We ran r2SCAN-D4/SMD//B3LYP-D4 on the aqueous cleavage of the Si-Br bond of Si(SiH3)3-Br (a cluster model of silicon after a halogen's etch) by HO2⁻ (keeping its O-O bond) (with 3 extra explicit water molecules and 1 M etchant, via an associative route) (remark: this method missed its lab check) and found that its ΔG of the adduct intermediate with respect to the separate reactants at 25 °C is -55.7 kJ/mol.